{"compound": "vanadium on Sn's site in free-standing monolayer 1T-SnS2", "method": "rev-vdW-DF2", "remark": "such values missed their lab check", "(0/1-) defect level above the top of the valence band [eV]": 1.13, "(0/1-) defect level below the bottom of the conduction band [eV]": 0.35, "(0/-1) charge transition level relative to the vacuum level [eV]": -5.81, "(1-/2-) defect level above the top of the valence band [eV]": 2.25, "(1-/2-) defect level below the bottom of the conduction band [eV]": -0.77, "(-1/-2) charge transition level relative to the vacuum level [eV]": -4.69}
{"compound": "HCOO* on C2H5-precovered Ru(10-15), 5.9 C2H5 nm⁻²", "system": "slab cell with a surface area of 1.35 nm²", "method": "optB88-vdW//rev-vdW-DF2", "remark": "the same calculation in rev-vdW-DF2 missed its lab check on clean surfaces; the layer rearranges into a higher form than its reference, and a lower one may exist; the layer has a lower arrangement that the search missed; the search may have missed a lower arrangement of the layer", "formation energy E_f with respect to gaseous H2O, CH4 and H2 [eV]": 0.90, "coverage-induced change in adsorption energy from the clean surface (positive if weaker) [eV]": 0.98}
{"compound": "gas-phase addition W((CH3)3CN)2(N(CH3)2)2 + HCl → W((CH3)3CNH)((CH3)3CN)(N(CH3)2)2Cl", "method": "transition-state theory with Eckart tunneling on ωB97M-V//ωB97X-D3(BJ)", "remark": "not checked against measurements; overstated, as the saddle lies below the reactants; may be far slower at low pressure", "log10 rate constant (cm3 molecule-1 s-1, 100 °C, high-P limit)": -10.2, "log10 rate constant (cm3 molecule-1 s-1, 200 °C, high-P limit)": -10.9, "log10 rate constant (cm3 molecule-1 s-1, 300 °C, high-P limit)": -11.4, "log10 rate constant (cm3 molecule-1 s-1, 400 °C, high-P limit)": -11.7}
{"compound": "4H-carborundum", "space_group": "P63mc", "system": "pair made of a Sc atom occupying a Si lattice site and a vanadium atom occupying a Si lattice site, on two quasi-cubic Si lattice sites, total spin moment 0 μB in the 0 charge state and 1 μB in the -1 charge state, a metastable rather than ground state in the 0 charge state", "method": "HSE06 + one-dimensional multiphonon theory", "remark": "other routes probably dominate; such values missed their lab check badly, and real capture can be far faster", "electron trapping cross-section at 300 K, direct multiphonon mechanism, trap charge 0 before capture [cm²]": 1.1e-20, "electron trapping cross-section at 150 K, direct multiphonon mechanism, trap charge 0 before capture [cm²]": 1.2e-20, "electron trapping cross-section at 450 K, direct multiphonon mechanism, trap charge 0 before capture [cm²]": 1.8e-20, "Cn (300 K, direct multiphonon capture, defect charge q = 0 before capture) [cm³/s]": 2.2e-13, "activation energy of the electron capture cross-section near 300 K, charge state 0 [eV]": 0.02, "direct multiphonon hole capture cross-section at 300 K, charge state -1 [cm²]": 1e-20}
{"compound": "Na_i in amorphous Ru70Ta30", "system": "inserted into the largest voids, then relaxed, average over sites", "method": "PBEsol on r2SCAN geometries", "remark": "not checked against measurements; a learned potential made the glass; some hops end in hardly any well; a lower path may be missing", "saddle-point energy of the lowest-barrier hop relative to bulk Na [eV]": 4.64}
{"compound": "ordered Mg0.25Zn0.75Se", "space_group": "P-43m", "system": "Gd atom occupying a Mg lattice site, ordered alloy", "method": "DD-RSH-CAM", "remark": "this method missed its lab check", "max. stable charge state q [e]": 1, "lowest stable charge state [e]": 0.00}
{"compound": "non-crystalline SnO2", "system": "reaction Sn-O + HBr → Sn-Br + H-O of one molecule with one Sn-O bond, one representative bond, d(Sn–O) = 2.05 Å, forming ∠Sn–O–Sn = 102° and 130°, attacked Sn bound to 6 O, leaving O to 3 Sn", "method": "r2SCAN+rVV10", "remark": "barely checked against measurements; a learned potential made the glass; other bonds change too; probably about 0.2 eV too low, to judge by coupled cluster on molecules; the search is unsure in glasses with a metal; includes a lasting rearrangement of the glass", "relative TS energy ΔETS (w.r.t. the gas-phase reactant and guest-free glass) [eV]": 4.93}
{"compound": "bare α-Al2O3(0001)", "system": "band of the antisymmetric N-C stretch of CH3 bonded to N (the higher in wavenumber of 2 such; one mode per cell) at the reacting site after the step SiMe2(NMe2)2 → SiMe2(NMe2)* + NMe2*, 1.4 nm² cell", "method": "GGA-PBEsol", "remark": "such values missed their lab check in r2SCAN+rVV10; other bonds also changed, which the equation doesn't show; the product may have lower forms", "harmonic wavenumber [cm-1]": 1192}
{"compound": "polar orthorhombic (Pca21) HfO2 with Nd on 6.25% of the cation sites and compensating vacancies on 1.56% of the O sites", "system": "(111) film at 0% biaxial strain, one quasi-random Hf30Nd2O63 cell, uniform polarization reversal with oxygen crossing the cation planes, through Pbcm", "method": "LDA", "remark": "not checked against measurements", "energy barrier for polarization reversal [meV per formula unit]": 153.3, "energy difference between the reversed and initial states at fixed dopant positions [meV per formula unit]": 4.2, "ferroelectric polarization Ps along c, half of the total reversal 2P_s [μC/cm²]": 66.3}
{"compound": "B1 magnesium monoxide", "system": "Sc-vacancy pair (Sc_Mg–V_O), minimum-energy configuration at every charge state", "method": "r²SCAN", "remark": "the supercell may bias an open shell's anisotropy; not checked against measurements", "minimum principal component of the elastic dipole tensor for q = 0 (positive = expansive) [eV]": 6.5, "intermediate eigenvalue of the elastic dipole tensor in charge state 0 (positive for lattice expansion) [eV]": 7.0, "largest eigenvalue of the defect force-dipole tensor at charge 0 (positive when the defect expands the lattice) [eV]": 10.7}
{"compound": "wurtzite zinc monoxide", "system": "Pt atom occupying a Zn lattice site, q = 0, 2 unpaired spins, Pt displaced off-site, Nd = 1×10²⁰ cm⁻³", "method": "PBEsol (partly with r2SCAN force constants) + T-matrix and Boltzmann transport", "remark": "the same calculation in r2SCAN missed its lab check; leaves out scattering by the defect's spin or reorientation; the longest shear waves are probably too slow; sensitive to a small gap between the defect's levels", "average inverse relaxation time for phonon-defect scattering at 0.5 THz (mass term only) [ns⁻¹]": 0.054, "average inverse relaxation time for phonon-defect scattering at 1 THz (mass term only) [ns⁻¹]": 1.1}
{"compound": "tetragonal (P42/nmc) Hf0.5Zr0.5O2 with Sn on 6.25% of the cation sites", "system": "clamped to the polar phase's (001) plane at 0% biaxial strain, in its own lowest orientation, one quasi-random Hf15Zr15Sn2O64 cell", "method": "r2SCAN+rVV10", "remark": "this method missed its lab check", "energy relative to the polar o-phase (Pca2_1) film [meV per formula unit]": 53.2}
{"compound": "amorphous In-Ga-Zn oxide (In:Ga:Zn = 1:4:1)", "system": "O atom (bonded to 2 Ga and 1 Zn; 2.66 Å from the defect) at an O vacancy holding one H (charge +1; as H on metal; the missing O was bonded to 1 In, 1 Ga and 1 Zn; nearest metals Ga at 1.9 Å, In at 2.1 Å, Zn at 2.2 Å, Ga at 3.5 Å and Zn at 3.6 Å)", "method": "r²SCAN", "remark": "such values missed their lab check; a learned potential made the glass", "NQCC C_Q for ¹⁷O [MHz]": 4.81, "EFG asymmetry parameter η": 0.49}
{"compound": "wurtzite aluminium nitride", "system": "Zr-vacancy pair (Zr_Al–V_Al), charge 0, spin 1, about Cs symmetry, nucleus: Al with 4 N at 1.87 to 1.89 Å, 1.87 Å from the atom with the most spin, mean of 2 alike, the higher in isotropic coupling's size of 2 such", "method": "DD-PBE0 on HSE06 geometries", "remark": "the isotropic part lacks core polarization", "²⁷Al Fermi contact coupling A_iso [MHz]": -14.8, "²⁷Al anisotropic hyperfine constant b (A∥ = a + 2b) [MHz]": 0.57}
{"compound": "amorphous In-Zn oxide (In:Zn = 2:1)", "system": "In atom (with a share of the trapped electrons; neighbours O at 2.14, 2.15, 2.18 and 2.39 Å; nearest metal In at 2.98 Å; 2.41 Å from the defect) at interstitial H (charge -1; as a hydroxyl; nearest metals In at 2.4 Å, In at 2.5 Å, Zn at 2.6 Å, In at 2.7 Å and In at 2.8 Å)", "method": "HSE06 on r2SCAN geometries", "remark": "such values missed their lab check, which had only other elements; a learned potential made the glass; it may ionize in a larger cell; metals trap two of the electrons, and in HSE06 such forms are almost never as stable as charge +1; includes a lasting rearrangement of the glass; the sign means little, as η is near 1", "C_Q(¹¹⁵In) [MHz]": -186, "EFG asymmetry parameter η": 1}
{"compound": "Ta5N6", "space_group": "P63/mcm", "system": "In migration by the interstitial mechanism", "method": "r²SCAN", "Bader charge on In at the saddle point [e]": 1.51, "local magnetic moment on In in the transition state [μB]": 0, "transition-state relaxation volume [Å^3]": 21.0, "d_min(In-N) at the TS [Å]": 2.13}